Calculated properties

According to r2SCAN, a Ti6C(2-1-11) slab (P-31m) has a specific surface energy of 2.1 J/m2. According to r2SCAN+rVV10, an ordered K0.5Li1.5Al2Se3(131) slab (C2/m) has a specific surface energy of 0.5 J/m2.